First-principles data

NbAu2(10-10)/SnSe(100) [Pnma] by r²SCAN+rVV10 (remark: this method failed a lab check: work of separation) => work of separation 2.24 J/m²
Ni(111) on top of Mg2SiO4(100) by r²SCAN+rVV10 (remark: this method failed a lab check: a work of adhesion's change between two substrates) => work of separation 1.09 J/m², work of adhesion (at most twice the metal's surface energy) 1.09 J/m², contact angle 124 degrees
P-4m2 InGaSb2(100) [zincblende (110)] on P4/ncc Sr3SiO5(101) by r²SCAN+rVV10 with HSE06 band edges => valence offset (film less substrate) 2.77 eV, conduction offset (film less substrate) -2.73 eV
β-Al1.25In0.25Ga0.5O3–β-Ga1.25Al0.75O3 heterointerface, (−201) orientation, at the in-plane lattice constant of β-Al1.25In0.25Ga0.5O3 by a dielectric-dependent hybrid + spin-orbit coupling => electron barrier from the first layer into the second -0.177 eV, computed first layer's gap 6.013 eV, computed second layer's gap 5.869 eV
TaN(10-10) [P-6m2]/PbS(100) by r²SCAN+rVV10 (remark: this method failed a lab check: work of separation) => work of separation 0.78 J/m²
P-6m2 ZrTe(10-11) on Pm-3m Pd3Sn(111) by r²SCAN+rVV10 => work of separation 2.55 J/m², shortest distance across 2.71 Å, contact potential -1.48 eV
Mo3Ti on amorphous Al2O3 by r2SCAN (remark: a learned potential made the glass) => work function of the parted electrode 3.864 eV, unrelaxed work of separation 2.498 J/m²
LaB6/Si(110) metal-semiconductor junction by r²SCAN with HSE06 band edges (remark: this method failed its lab check) => electron barrier 0.16 eV, hole barrier 0.96 eV
ScPt/In2AsP(110) metal-semiconductor junction by r²SCAN with HSE06 band edges (remark: this method failed its lab check) => electron barrier -0.25 eV, hole barrier 1.00 eV
Ir(100)/ε-GaSe(0001) stack by r²SCAN+rVV10 with HSE06 band edges (remark: this method failed a lab check: a barrier's change between two metals on one substrate) => electron barrier 0.79 eV, hole barrier 0.99 eV
Ge0.625Si0.375–Sn0.09375Ge0.90625 heterointerface, (001) orientation, at the in-plane lattice constant of Ge by HSE06 + spin-orbit coupling => electron barrier from the first layer into the second 0.160 eV, hole barrier from the first layer into the second -0.420 eV, computed first layer's gap 0.719 eV, computed second layer's gap 0.459 eV
P63/mmc ScAl3C3(0001) on Pnma LaYO3(110) by r²SCAN+rVV10 => work of separation 1.91 J/m², shortest distance across 2.02 Å, interface dipole 1.11 eV
Ru2Si(001)/SrTiO3(110) stack by r²SCAN+rVV10 with HSE06 band edges (remark: this method failed a lab check: a barrier's change between two metals on one substrate) => electron barrier 0.29 eV, hole barrier 3.05 eV
interfacial As_Si in the abrupt model of SiO2 on Si(001), 1.69 x 10^14 cm^-2 by r2SCAN (remark: energies inside the oxide are probably several eV too high; an idealized interface; this method failed its lab check) => energy relative to the main interface site (in place of O, in the interior of SiO2) 1.33 eV
amorphous Ga0.7Si0.3O1.65/InGaAs2 interface by r²SCAN with hybrid band edges (remark: a learned potential made the glass; this method failed its lab check) => electron barrier 1.882 eV, hole barrier 3.63 eV
KMgH3(110)/RuSi(110) junction by r²SCAN+rVV10 with HSE06 band edges => valence offset (film less substrate) -1.78 eV, conduction offset (film less substrate) 1.14 eV